Calculated properties

DFT (LDA) predicts that hexagonal gallium nitride (P63/mmc, #194) has a mean electron effective mass of 0.21 electron masses. When GaN (phase not stated) is measured, the electron mass is 0.2 m_e (weighted average over directions).
DFT (LDA) predicts that monoclinic S3 Se5 W4 (Pm, #6) ([010], [001] shear strain component = +1.2%) (remark: doubtful) has a mean electron effective mass of 0.63 electron masses.
DFT (r2SCAN) gives SnGeO4 (I41md) (-1.5% biaxial strain in the (001) plane) a mean electron effective mass of 0.22 electron masses.
DFT (r2SCAN) gives monoclinic Cd1 Se2 Te2 Zn3 (Pm, #6) a mean electron effective mass of 0.11 electron masses.
DFT-PBEsol predicts that monoclinic O5 Sn1 W1 (Pm, #6) (+2.4% uniaxial deformation along [001]) (remark: doubtful: the gap is so narrow that the bands may be inverted) has a mean electron effective mass of 0.42 electron masses.
GLLB-SC predicts that PbZrO3 (Amm2) has a mean electron effective mass of 0.41 electron masses.
DFT-PBEsol predicts that triclinic Al2 As4 Ga3 In1 P2 (P1, #1) (+1% uniaxial deformation along [100]) has a mean electron effective mass of 0.07 electron masses.
vdW-DF predicts that ScPb2NbO6 (Amm2) (remark: doubtful) has a mean electron effective mass of 1.53 electron masses.
rev-vdW-DF2 gives tetragonal bismuth oxide bromide (ε = +1.5% along [100], all other strain components zero) a mean electron effective mass of 0.39 electron masses.
DFT-PBEsol gives tetragonal B1 Cu2 Ga1 Te4 (I-4, #82) (remark: doubtful) a mean electron effective mass of 0.38 electron masses.
DFT-PBE predicts that a sheet of V2O5 (+2.4% uniaxial strain along a shortest lattice vector, other dimensions held) (remark: doubtful) has a mean electron effective mass of 2.25 electron masses.
DFT-PBEsol predicts that cubic cesium lithium chromate (F-43m, #216) has a mean electron effective mass of 3.45 electron masses.
PBE+D3(BJ) predicts that Ge3SiO8 (R-3) (+0.8% uniaxial strain along [1-100]) has a mean electron effective mass of 0.21 electron masses.
DFT-PBEsol gives a 2D form of antimony(III) telluride a mean electron effective mass of 0.09 electron masses.
DFT (r2SCAN) predicts that monoclinic Cl8 Hg1 Rb4 Zn1 (Pm, #6) has a mean electron effective mass of 0.90 electron masses.
DFT-PBEsol predicts that tetragonal Ba3 O9 Sn2 Zr1 (P4/mmm, #123) has a mean electron effective mass of 0.25 electron masses.
DFT-PBE gives TiC2O6 (C222) a mean electron effective mass of 1.95 electron masses.
DFT (r2SCAN) predicts that monoclinic Ge1 Mg2 O4 Pb1 (Cm, #8) has a mean electron effective mass of 0.47 electron masses.
DFT-PBEsol gives monoclinic Ge1 Hf1 O6 Si1 (P2, #3) a mean electron effective mass of 0.64 electron masses.
DFT-PBE predicts that rhombohedral Ga4 In1 P5 (R3m, #160) (at 1.5 GPa) has a mean electron effective mass of 0.09 electron masses.
rev-vdW-DF2 predicts that monoclinic Cl8 Hf1 Zr1 (P2, #3) (remark: doubtful) has a mean electron effective mass of 4.92 electron masses.
DFT (LDA) gives orthorhombic barium metaplumbate (-0.5% uniaxial deformation along [100]) a mean electron effective mass of 0.51 electron masses.
DFT-PBE gives monoclinic Al4 Mg1 O8 Zn1 (Cm, #8) (-1.5% isotropic strain within the (001) plane) a mean electron effective mass of 0.35 electron masses.
mBJ gives trigonal Al1 B1 N2 (P3m1, #156) (at 4 GPa) a mean electron effective mass of 0.50 electron masses.
DFT-PBEsol predicts that monoclinic Ge3 N8 Si2 Sn1 (Pm, #6) has a mean electron effective mass of 0.31 electron masses.
DFT-PBE predicts that HfSi2O6 (C222) has a mean electron effective mass of 0.58 electron masses.
optB86b-vdW gives orthorhombic Br2 F2 Sn1 (Cmmm, #65) a mean electron effective mass of 0.39 electron masses.
DFT-PBE predicts that rhombohedral Cd1 Mg1 O4 Zn2 (R3m, #160) (-0.75% isotropic strain within the (0001) plane) has a mean electron effective mass of 0.16 electron masses.
LAK gives cubic strontium stannate a mean electron effective mass of 0.24 electron masses.
PBEsol+U gives tetragonal Ge1 Hf2 O8 Si1 (I-4m2, #119) a mean electron effective mass of 0.56 electron masses.
DFT-PBEsol predicts that orthorhombic lithium orthoniobate (Pnma, #62) has a mean electron effective mass of 0.74 electron masses.
DFT (r2SCAN) predicts that ferroelectric lithium niobate (-1% uniaxial deformation along [1-100]) (remark: doubtful) has a mean electron effective mass of 1.14 electron masses.